Simulation summary

VMoO₃ (R3̄, No. 148) by r2SCAN+U => ρ 5.86 g cm⁻³, ΔE vs. competing phases 1 meV atom⁻¹
Cs₂Mn₆GeS₅ (Fmm2, No. 42) by HSE => calculated smallest valence-to-conduction band separation at the same k-point 2.01 eV, ρ 3.37 g cm⁻³, ΔE vs. competing phases 93 meV atom⁻¹
FeIn₂Te₄ (Cm, No. 8) by r²SCAN (remark: the magnetic order is undecided) => largest local moment 3.35 μ_B, energy gain of the FM state over the most stable alternative spin configuration -116 meV per magnetic atom
AlNbO₃ (P6̄m2, No. 187) by r²SCAN => ρ 5.50 g cm⁻³, ΔE vs. competing phases 0 meV atom⁻¹, atomization energy per atom 6.66 eV atom⁻¹